First-principles data

Task: estimate the BEEF-vdW result for Cu1 Ru3 Ti4 (Pmmm).
Answer: D(E) averaged from about 0.4 eV below to about 0.4 eV above E_F 0.630 states/eV per atom